Calculated properties

r²SCAN predicts that a dilute Sn solute in Ca2Pd5Cu2In [P4/mbm] (remark: it replaces In; with a chemical potential of -0.93 eV for the replaced atom) has a heat of solution from its element of -1.03 eV.

r²SCAN gives dilute B at the Si position in ZrCuSiAs [P4/nmm] (remark: with a chemical potential of 0.0 eV for the replaced atom) a heat of solution from its element of 1.71 eV.

r²SCAN gives dilute-limit Rh incorporation in awaruite (FeNi3) (remark: it replaces Ni; with a chemical potential of -0.16 eV for the replaced atom) a heat of solution from its element of -0.12 eV.